Task: estimate the detailed balance with unit sticking on r²SCAN+rVV10//rev-vdW-DF2 result for Sc/Si-terminated ScSi(010) (axes c < a < b) with adsorbed cyclo[CH₂CH₂CH₂CH₂CH₂] (remark: the same calculation in rev-vdW-DF2 missed its lab check on binding energies).
Answer: log10 of the desorption rate constant in s⁻¹ (200 °C) 10.9, log10 of the desorption rate constant in s⁻¹ (300 °C) 11.9 and log10 of the desorption rate constant in s⁻¹ (400 °C) 12.5

Q: What does detailed balance with unit sticking on r²SCAN+rVV10//rev-vdW-DF2 give for SiCl₃CH₃* on tetragonal MoSi₂(110) (Mo/Si termination) (remark: the same calculation in rev-vdW-DF2 missed its lab check on binding energies)?
A: The log10 of the desorption rate constant in s⁻¹ (200 °C) is 0.8, the log10 of the desorption rate constant in s⁻¹ (300 °C) is 3.5 and the log10 of the desorption rate constant in s⁻¹ (400 °C) is 5.4.

Task: estimate the detailed balance with unit sticking on r²SCAN+rVV10//rev-vdW-DF2 result for Cu(P(CH3)3)Cp adsorbed on Al/Cu-terminated η2-CuAl(001) (axes b < c < a) (remark: the same calculation in rev-vdW-DF2 missed its lab check on binding energies).
Answer: log10 of the desorption rate constant in s⁻¹ (200 °C) -2.8, log10 of the desorption rate constant in s⁻¹ (300 °C) 0.8 and log10 of the desorption rate constant in s⁻¹ (400 °C) 3.4

Q: What does detailed balance with unit sticking on r²SCAN+rVV10//rev-vdW-DF2 give for Al(CH₃O)I₂ adsorbed on Al-terminated D023-ZrAl₃(110) (remark: the same calculation in rev-vdW-DF2 missed its lab check on binding energies)?
A: The log10 of the desorption rate constant in s⁻¹ (200 °C) is -14.9, the log10 of the desorption rate constant in s⁻¹ (300 °C) is -9.1 and the log10 of the desorption rate constant in s⁻¹ (400 °C) is -5.1.